DFT results

## 3R-MoSe2, isolated sheet, 3 layers thick
PW91 results
remark: doubtful
electron affinity: 4.00 eV

## Sn2SSe (#26), isolated sheet, 2 layers thick
rev-vdW-DF2 results
remark: doubtful
electron affinity: 3.57 eV

## ZnTe, (10-10) surface slab, ~7 Å thick, outermost Te replaced by Se
DFT (PBEsol) results
electron affinity: 3.89 eV

## Ga4Te2SeS (#8), isolated sheet, 3 layers thick
DFT-LDA results
remark: doubtful
electron affinity: 4.36 eV

## 1T-HfS2, isolated sheet, 1-layer
rev-vdW-DF2 results
electron affinity: 5.27 eV

## Al2AsSb (#156), (11-20) slab, film 10.4 angstroms in thickness
DFT (PBEsol) results
electron affinity: 4.03 eV

## Sb4SeTe5 (#12), isolated sheet, 2 layers thick
r2SCAN+D3(BJ) results
electron affinity: 4.34 eV

## Bi2Te3 (R-3m), sheet, 1 layer
DFT (PBE) results
electron affinity: 4.19 eV
observed: Bi2Te3 (R-3m): electron affinity 5.2 eV

## InGaSSe (#160), isolated sheet, 2 layers thick
HSE06@PBE results
remark: doubtful
electron affinity: 3.77 eV

## wurtzite InN (#186), (10-10) slab, film 12.4 angstroms in thickness
revPBE+D3(BJ) results
electron affinity: 4.57 eV
observed: InN (P63mc): electron affinity 5.8 eV (approximate)

## Cs2O (#166), (11-20) slab, film 12.8 angstroms in thickness
PBE0@PBE results
electron affinity: 1.01 eV
observed: Cs2O (R-3m): electron affinity 0.6 eV (approximate)

## AlTaO4 (#109), (110) slab, film 6.9 angstroms in thickness
DFT (PBEsol) results
electron affinity: 4.61 eV

## β-cristobalite SiO2 (#122), (110) slab, film 8.9 angstroms in thickness
PBE+D4 results
electron affinity: 4.01 eV
observed: SiO2 (amorphous): electron affinity 0.9 eV (298 K)

## B2AsSb (#156), (11-20) slab, film 7.1 angstroms in thickness
DFT (PBE) results
electron affinity: 4.21 eV

## InAl2P3 (#44), (100) slab, film 7.9 angstroms in thickness
r2SCAN meta-GGA results
electron affinity: 4.06 eV

## GaAl4As5 (#44), (100) slab, film 6.1 angstroms in thickness
RPBE results
electron affinity: 4.77 eV

## YScInN3 (I4mm), (110) surface, 4.7 Å film
DFT-LDA results
electron affinity: 3.37 eV

## GaSe, sheet
HSE06 hybrid DFT results
electron affinity: 3.22 eV

## InGaS3 (#161), (11-20) slab, film 6.4 angstroms in thickness
DFT (PBE) results
electron affinity: 5.08 eV

## PbCdSSe (#156), (11-20) slab, film 6.1 angstroms in thickness
HSE06@PBE results
electron affinity: 3.53 eV

## GeSSe (#156), isolated sheet, 1-layer
PBE+D3(BJ) results
remark: doubtful
electron affinity: 5.86 eV

## α-CsCl, (110) slab, film 8.6 angstroms in thickness
WC results
electron affinity: 0.93 eV

## Bi2OS2 (#129), isolated sheet, 2 layers thick
PBE+D3 results
electron affinity: 4.48 eV

## chalcopyrite CuInSe2, (110) slab, film 4.1 angstroms in thickness
HSE06 hybrid DFT results
electron affinity: 3.70 eV
observed: CuInSe2 (chalcopyrite, I-42d): electron affinity 4.6 eV (p-type)